First-principles data

compound & system & method & ground-state Bader charge of Zr [e] & defect-induced change in the Bader charge on zirconium [e] \\
\hline
m-zirconium(IV) oxide & substitutional C impurity at the O site paired with a substitutional Si impurity at the Zr site, charge +2, on the O site with 3 Zr at 2.05 to 2.16 Å, atom: Zr with 6 O at 2.04 to 2.29 Å and 1 C at 2.44 Å, 2.2 Å from the defect & DFT-r2SCAN & 2.55 & -0.11 \\